First-principles data

crystal & space group & system & method & remark & result \\
\hline
aluminum phosphide & F-43m & interstitial Na at the intrinsic stacking fault on (111), charge +1, relative to its lowest site in the bulk on the polar fault's lower-energy side & PBEsol on rescaled r2SCAN geometries (VASP) & not checked against measurements; uncertain by about 0.005 eV from the potential step across the fault & site energy at 1.5 Å from the fault center toward the cation face, next to 3 P and 3 Al -0.573 eV \\
the reaction Zn(C2H5)2* + MoOF4* → Zn(C2H5)2F* + MoOF3* on Mo(110) & - & - & rev-vdW-DF2 & the barrier may be too low, as DFT didn't follow the whole path & stretched Mo-F bond length in the TS geometry (bond breaking) 2.76 angstrom; forming Zn-F bond distance at the TS 2.33 angstrom; magnitude of the imaginary frequency at the transition state in the rigid-slab approximation 61 cm-1; net atomic Bader charges summed over the adsorbate in the transition state -2.47 e; ZPE correction to the forward barrier -0.07 eV \\
L12 Ag$_{3}$In & - & (110) top surface, current along [001], single crystal with fully diffuse surfaces & r2SCAN + a Boltzmann size-effect model & not checked against measurements; its bulk resistivity comes from a calculation that missed its lab check & ρ$_{film}$ (5 nm, 295 K) 15.0 μΩ-cm; ρ$_{film}$ (10 nm, 295 K) 10.4 μΩ-cm; ρ$_{film}$ (20 nm, 295 K) 7.93 μΩ-cm \\
(C2H5)C5H5(a) → (C2H5)C5H4(a) + H(a) on rhodium (211) & - & EtCpH: 1-ethylcyclopentadiene & harmonic transition-state theory on RPBE//rev-vdW-DF2 & - & log10 of the forward rate constant in s⁻¹ at 200 °C 7.4; log10 of the forward rate constant in s⁻¹ at 300 °C 8.4; log10 of the forward rate constant in s⁻¹ at 400 °C 9.1; log10 of the backward rate constant in site⁻¹ s⁻¹ at 300 °C and unit coverages 5.1; log10 γ at 300 °C, γ = reaction probability per gas-surface collision -0.1 \\
the gas-phase dissociation SnF4(py)⁺ (in loosely held pieces) → SnF4 + pyridine⁺ & - & py: pyridine & ωB97M-V//ωB97X-D3(BJ) & not checked against measurements & dissociation energy at 0 K 0.22 eV \\
Ir self-adatom on fcc Ir(311) & - & ideal cut & r2SCAN & not checked against measurements; uses lower magnetic states in which it wasn't relaxed & Vineyard pre-exponential factor of the jump rate along [0-11] 6.9 THz; magnitude of the imaginary frequency at the saddle point, along [0-11] 1.8 THz \\
asymmetric 52.2° grain boundary (5 -11 3)/(-5 -9 7) (Σ31) in CsCl-type RuAl & - & - & RPBE & not checked against measurements; a lower structure may exist & grain boundary energy 1.54 J m⁻² \\
a-SiN:H with 20 at.% H (Si$_{44}$N$_{62}$H$_{26}$ model) & - & reaction Si-H + NH3 → Si-NH2 + H2 of one molecule with one Si-H bond, at one 1.49 Å bond picked for a low product, with the attacked Si bonded to 1 H and 3 N, and the leaving H to 1 Si & transition-state theory on r2SCAN+rVV10 & not checked against measurements; the glass is a bond-switching model; no tunnelling or back reaction & log10(A/s⁻¹) at 900 °C (ZPE term included in A) 11.1 \\
silicon carbide & F-43m & in shear on (111) along [11-2], other stresses relaxed & RPBE & - & true shear stress τ at γ = 21% 21.2 GPa; true shear stress τ at γ = 24.5% 23.1 GPa; true shear stress τ at γ = 28% 24.6 GPa; true shear stress τ at γ = 31.5% 25.8 GPa; true shear stress τ at γ = 35% 26.8 GPa; true shear stress τ at γ = 38.5% 27.5 GPa \\
2H-WS$_{2}$ (P63/mmc) with a substitutional As_S density of 5.7×10²⁰ cm⁻³ (1.56% of the S sublattice) & - & bulk layered crystal, periodic array of neutral dopants, at the undoped r2SCAN+rVV10 lattice, no spin-orbit coupling & HSE06 on r2SCAN+rVV10 geometries & this method missed its lab check & hole optical effective mass along c from the rigid bands of the pristine host at equal carrier density 0.861 m_e; hole optical effective mass perpendicular to c from the rigid bands of the pristine host at equal carrier density 0.659 m_e \\
a-GaZnO (Ga:Zn = 5:1) & - & 13 non-hydroxyl O atoms (those within 4 Å of the defect) at interstitial H (charge +1; as a hydroxyl; nearest metals Ga at 2.5 Å, Ga at 2.5 Å, Zn at 2.5 Å, Zn at 2.5 Å and Ga at 2.6 Å) & r2SCAN & not checked against measurements; a learned potential made the glass; includes a lasting rearrangement of the glass; without the cell's charged background, about 0.2 eV higher per unit of positive charge & average defect-induced change in the initial-state O 1s binding energy of the same atoms -0.13 eV \\
the reaction Ru(tmm)(CO)3* → Ru(CH2C(CH)CH2)(CO)3* + H* on Ru(0001) precovered with 7.5 NH per nm² & - & 1.59 nm² cell, tmm: trimethylenemethane & optB88-vdW//rev-vdW-DF2 & the same calculation in rev-vdW-DF2 missed its lab check on clean surfaces' barriers & energy barrier for the surface reaction from the adsorbed initial state 0.47 eV; E$_{TS}$ − E(gas-phase reactant) -1.92 eV; TS energy shift, covered minus clean surface, gas-referenced 0.81 eV \\
gaseous TaH2Cl3⁻ & - & doublet, anion of: trichlorodihydridotantalum & ωB97X-D3(BJ) & - & min. Hirshfeld spin on one Cl atom 0.01; maximum Hirshfeld spin population on a single Cl atom 0.08 \\
the gas-phase dissociative ionization e⁻ + PtCl4 → PtCl3⁺ + Cl + 2 e⁻ & - & - & PBE0-D3(BJ)//ωB97X-D3(BJ) & not checked against measurements & E$_{th}$ (thermochemical, 0 K) 11.80 eV \\
amorphous In-Ga-Zn oxide (In:Ga:Zn = 2:1:1) & - & O atom (bonded to 1 In and 3 Zn; 3.12 Å from the defect) (the higher in coupling of 2 such) at interstitial H (charge -1; as H on metal; nearest metals Zn at 1.6 Å, In at 2.1 Å, Ga at 2.7 Å, Zn at 2.8 Å and In at 3.2 Å) & LAK on r2SCAN geometries & such values missed their lab check; a learned potential made the glass; usually not the lowest form at this charge & oxygen-17 quadrupolar coupling C_Q 1.85 MHz \\
I⁺ fragment ion production via e⁻ + CBrI → CBr + I⁺ + 2e⁻ in the gas phase & - & - & PBE0-D3(BJ)//ωB97X-D3(BJ) & - & E$_{th}$ (thermochemical, 0 K) 12.45 eV \\
wet-chemical oxidation of the Ge-H bond in a Ge(SiH$_{3}$)F$_{2}$-H cluster representing SiGe by aqueous HO$_{2}$⁻ & - & 3 further explicit waters, etchant at 1 mol/L, multistep oxidation & r2SCAN-D4/SMD//B3LYP-D4 & this method missed its lab check; the change with temperature is unreliable; ωB97M-V's barriers for Ge and SiGe are far above those from measured etch rates & log10 of the Eyring rate constant per bond (s⁻¹) at 80 °C and 1 M etchant 2.1 \\
the reaction SiCl2* → SiCl* + Cl* on Ni/Si-terminated NiSi(111) precovered with 3.5 Cl per nm² & - & 1.16 nm² cell & r2SCAN+rVV10//rev-vdW-DF2 & the same calculation in rev-vdW-DF2 missed its lab check on clean surfaces' barriers; the saddle has no imaginary mode on a rigid slab; the surface itself rearranges; the layer rearranges into a higher form than its reference, and a lower one may exist & energy barrier for the surface reaction from the adsorbed initial state 0.23 eV; activation energy of the reverse reaction from the separately adsorbed products 0.95 eV; TS energy shift, covered minus clean surface, gas-referenced 0.43 eV \\
amorphous HfO$_{2}$ with 6.7×10¹⁴ OH/cm² & - & (cyclopentadienyl)tris(dimethylamido)hafnium adsorbed on a full inhibitor layer of acetic acid (bound by AcOH + OH* → C2H3O2* + H2O; 6.7 per nm²), less one molecule per cell,, 1.19 nm² cell, gas at 10 Pa & transition-state theory on r2SCAN+rVV10 & not checked against measurements; a better pose may have been missed; one patch of a glass that a learned potential made; with estimated vibrations & log10 of the equilibrium fractional coverage of the molecular (non-dissociated) precursor state at 250 °C, ignoring its reactions -8.6 \\
single Ru adatom on one pseudomorphic layer of Pd grown on Cu(100) & - & - & transition-state theory on r2SCAN+rVV10 & not checked against measurements; the adatom is metastable, as it's lower once it enters or rearranges the surface; the adatom is partly embedded, or the surface buckles under it; probably depends on the cell's size; the added element's arrangement is assumed & rate constant k$_{hop}$(25 °C) per path, easiest direction 3100 s⁻¹; rate constant k$_{hop}$(100 °C) per path, easiest direction 210000 s⁻¹; rate constant k$_{hop}$(250 °C) per path, easiest direction 2.4e+07 s⁻¹; rate constant k$_{hop}$(400 °C) per path, easiest direction 3.4e+08 s⁻¹ \\
TiN(111), with a full layer of O in the places of the next N, and H on one O in three & - & reaction [C5H13O2Si]* + Ru(tmm)(CO)3 → [C5H13O2Si]Ru(tmm)(CO)2* + CO (Ru(tmm)(CO)3 = tricarbonyl(trimethylenemethane)ruthenium) at a full inhibitor layer of trimethoxy(propyl)silane (bound by Si(nPr)(OMe)3 + H* → SiC5H13O2* + CH4O; 1.8 per nm²), 1.62 nm² cell & optB88-vdW//r2SCAN+rVV10 & not checked against measurements & E$_{TS}$ relative to the separated reactants 1.22 eV; activation energy from the adsorbed state 2.00 eV; reaction energy to the adsorbed products, relative to the separated reactants 0.86 eV; reaction energy including product desorption, relative to the separated reactants 1.08 eV \\
rupture of the Si–O linkage of Si(OH)$_{2}$F-OSi(OH)$_{3}$ (a molecular model of SiO$_{2}$) in water on attack by HO$_{2}$⁻ (whose O–O linkage stays intact) & - & 3 further explicit waters, etchant at 1 mol/L, associative path & ωB97M-V/SMD//B3LYP-D4 & this method missed its lab check; the change with temperature is unreliable & Δ‡G at 80 °C (greatest increase from the reactants or any preceding local minimum) 55.1 kJ/mol; log10 of the Eyring rate constant per bond (s⁻¹) at 80 °C and 1 M etchant 4.7 \\
gaseous AlFBr2⁻ & - & doublet, anion of: dibromofluoroaluminium & ωB97X-D3(BJ) & - & stockholder (Hirshfeld) charge on Al 0.12 e; stockholder (Hirshfeld) charge on F -0.37 e; Hirshfeld atomic charge of each Br -0.37 e; Hirshfeld spin density on Al 0.76; Hirshfeld spin density on F 0.04; Hirshfeld ρ$_{s}$ per Br atom 0.10 \\
α-quartz SiO2 & P3221 & interstitial Fe, net spin 4 μB at charge 0 and 3 μB at charge -1 & HISS & this method missed its lab check & (0/-) level relative to the valence band maximum 7.47 eV; (0/-) level's depth below the conduction band minimum 1.50 eV \\
gas-phase dissociation GaMe2(NH2) → GaMe2 + NH2 & - & - & B2GP-PLYP-D3(BJ)//ωB97X-D3(BJ) & not checked against measurements & BDE at 0 K 3.99 eV \\
vanadium aluminum carbide MAX phase & P6$_{3}$/mmc & - & TASK & not checked against measurements & total Fermi surface area, summed over both spins 26.5 Å⁻²; ⟨v$_{F}$⟩ 4.19 ×10⁵ m/s; N(E$_{F}$) 0.594 states/(eV atom) \\
gaseous AsN & - & name: arsenic mononitride & binary-encounter-Bethe (BEB) theory on Hartree-Fock orbitals with an ωB97M-V threshold & not checked against measurements & σ$_{ion}$ (total, electron impact, 12 eV) 0.167 Å²; σ$_{ion}$ (total, electron impact, 15 eV) 1.02 Å²; σ$_{ion}$ (total, electron impact, 20 eV) 2.28 Å²; σ$_{ion}$ (total, electron impact, 30 eV) 3.91 Å²; σ$_{ion}$ (total, electron impact, 50 eV) 5.10 Å²; σ$_{ion}$ (total, electron impact, 70 eV) 5.26 Å² \\
SiO$_{2}$ on the polar planes of SiC (4H polytype, model 4) & - & O atom (bonded to 1 C at 1.47 Å and 1 Si at 1.67 Å with an angle of 120°; 0.6 Å into the amorphous SiO2 from the interface at the C face (000-1) of 4H-SiC) in a stack & PBEsol ΔSCF on HSE06 geometries & atoms' shifts narrowly missed their lab check; one small model of the interface & oxygen 1s binding energy minus its average over the interior of the amorphous SiO$_{2}$ layer -0.50 eV; ΔE$_{B}$(O 1s, initial state) relative to the amorphous SiO$_{2}$ interior mean 0.64 eV; O 1s binding-energy shift due to final-state effects (reference: average line inside the amorphous SiO$_{2}$ film) -1.14 eV \\
a-Si$_{3}$N$_{4}$ with 4.3 NH$_{2}$/nm² and 4.3 NH/nm² & - & reaction [C2H3O2]* + Ru(dmpd)2 → dmpd* + [C2H3O2]Ru(dmpd) (Ru(dmpd)2 = bis(2,4-dimethylpentadienyl)ruthenium) at a full inhibitor layer of acetic acid (bound by AcOH + NH2* → C2H3O2* + NH3; 4.3 per nm²), less one molecule per cell,, 1.16 nm² cell, gas at 10 Pa & transition-state theory on HSE06-D3(BJ)//r2SCAN+rVV10 & not checked against measurements; from a constrained structure, not a true saddle; its edge-sharing tetrahedra may be unusually reactive; one patch of a glass that a learned potential made; the slab has a lower form; with estimated vibrations & decadic logarithm of the rate coefficient in s⁻¹ for reaction out of the adsorbed state at 250 °C -32.1 \\
near-interfacial (V_O + NH) defect in a-SiO$_{2}$/a-InGaZnO$_{4}$ heterostructure model 2 & - & 2.3 Å into the amorphous InGaZnO4 from interface 1 & r2SCAN & one site in one model; the glass itself may hold the carrier; the passivant doesn't stay bonded at the defect; includes a wider rearrangement of the stack; an unsure charge correction; the same calculation in HSE06 missed its lab check & ε(+4/+3) − E$_{VBM}$, a-InGaZnO$_{4}$ 0.12 eV; ε(+3/+2) − E$_{VBM}$, a-InGaZnO$_{4}$ 0.62 eV \\
ZB ZnO containing 8.33% lithium and 8.33% gallium (cation basis) & - & stress-free, one quasi-random Zn40Li4Ga4O48 cell & LDA & not checked against measurements & lattice parameter a 4.472 angstrom \\
underdense amorphous InGaZnO$_{4}$ of density 5.53 g/cm³ & - & O atom (bonded to 3 Ga; 2.99 Å from the defect) at interstitial H (charge -1; as H on metal; nearest metals Zn at 1.6 Å, Ga at 2.0 Å, Zn at 3.0 Å, Zn at 3.1 Å and In at 3.2 Å) & HSE06 on r2SCAN geometries & such values missed their lab check; a learned potential made the glass; usually not the lowest form at this charge & oxygen-17 quadrupolar coupling C_Q 5.99 MHz \\